Simulation summary

Calculations on La2SiO5 (space group C2/c) ((001)-plane biaxial strain: +3%) with GGA-PBEsol yield a total energy per atom referenced to zero strain of 13.61 meV/atom and a mean in-plane stress (negative in compression) of 4.526 GPa.

Calculations on Pt7Pd (space group Fm-3m) ((001)-plane biaxial strain: +1.5%) with PET-MAD-S 1.6 (machine-learned potential) yield a total energy per atom referenced to zero strain of 1.876 meV/atom and a mean in-plane stress (negative in compression) of 1.248 GPa.

Calculations on ordered Mg0.2Zn0.8O (space group Immm) ((001)-plane biaxial strain: +2%) with GGA-PBEsol yield a total energy per atom referenced to zero strain of 7.148 meV/atom and a mean in-plane stress (negative in compression) of 6.063 GPa.

With HSE, we obtain for IrSi (space group P2_1/c) ((001) in-plane biaxial strain of +2.4%, no out-of-plane cell relaxation) a total energy per atom referenced to zero strain of 27.06 meV/atom and a mean in-plane stress (negative in compression) of 12.43 GPa.